DFT results

At the r2SCAN+rVV10 level, Cu substituting for Sc at the coincidence interface of Al3Sc(111) with two sheets of graphene (substituting on the most open Sc site, one solute atom per 0.87 nm², matched at 3:16 surface cells, rotated by 30°, graphene strained by 1.8% and 1.8%) (remark: not checked against measurements; an idealized interface, with no sites tried inside the graphene) shows a solute segregation energy, referenced to a substitutional site in bulk Al₃Sc (negative values favour segregation) of -0.59 eV.
At the PBE0-D3(BJ)//ωB97X-D3(BJ) level, dissociative ionization of gaseous La(OH) by electron impact yielding La⁺ + OH + 2 e⁻ (remark: not checked against measurements; an atom's spin-orbit lowering may be too small) shows a thermodynamic threshold energy at 0 K of 10.71 eV.